Computed values

PBEsol predicts that Cu substituting for Mn in MnSnF6 [P-1] (1 in 4) (remark: doubtful: the moment doesn't fit the electron count, so bands are partly filled on this k-mesh) has a net spin moment of the cell of 4.216 μB and a largest spin moment on one atom of 4.198 μB. MS-PBEl gives Zr substituting for Mg in akimotoite (MgSiO3) [R-3] (1 in 8) a net spin moment of the cell of 2 μB and a largest spin moment on one atom of 1.350 μB. LDA gives Pb replacing Ga in Y3GaS6 [Cmc2_1] (on 1 of 4 sublattice sites) a net spin moment of the cell of 0.999 μB and a largest spin moment on one atom of 0.272 μB. r2SCAN predicts that a neutral Cu interstitial in Zn2Cr3AlSe8 [R-3m] (28-atom cell) has a net spin moment of the cell of 18.93 μB and a largest spin moment on one atom of 3.169 μB. MS0 gives a neutral missing Sr atom in Sr2HfPtO6 [C2/m] (simulation box of 30 atoms) (remark: doubtful: the moment doesn't fit the electron count, so bands are partly filled on this k-mesh) a net spin moment of the cell of 1.643 μB and a largest spin moment on one atom of 0.287 μB. optB88-vdW predicts that a neutral missing Sb atom (8-fold site) in RbMg4Sb3 [R-3m] (simulation box of 32 atoms) (remark: doubtful) has a net spin moment of the cell of 1.001 μB. r2SCAN predicts that a neutral missing Rb atom in RbKPtTe2 [Imm2] (simulation box of 40 atoms) (remark: doubtful) has a net spin moment of the cell of 0.354 μB and a largest spin moment on one atom of 0.057 μB. r2SCAN+D4 predicts that a neutral Zn vacancy (4-fold site) in MgZn3Si2O8 [Imm2] (28-atom cell) has a net spin moment of the cell of 2 μB and a largest spin moment on one atom of 0.312 μB. PBEsol gives Fe replacing Sc (site 3 of 3) in monoclinic Sc2O3 (on 1 of 12 sublattice sites) a net spin moment of the cell of 5 μB and a largest spin moment on one atom of 3.781 μB. HSE06 gives Ge replacing As (site 2 of 6) in InAl2As3 [P3m1] (on 1 of 24 sublattice sites) (remark: doubtful) a net spin moment of the cell of 0.000 μB and a largest spin moment on one atom of 0.000 μB. rVV10 gives Br substituting for S in BSF [Amm2] (1 in 8) (remark: doubtful: the moment doesn't fit the electron count, so bands are partly filled on this k-mesh) a net spin moment of the cell of 0.593 μB and a largest spin moment on one atom of 0.040 μB. PBEsol predicts that C replacing N (next to 3 Ga and 3 Y) in Y2Sc2GaN5 [R3m] (on 1 of 15 sublattice sites) has a net spin moment of the cell of 0.960 μB and a largest spin moment on one atom of 0.369 μB.